Calculated properties

[r2SCAN+rVV10] MoSe4Cl [P-1, No. 2]: heat of formation = -0.52 eV/atom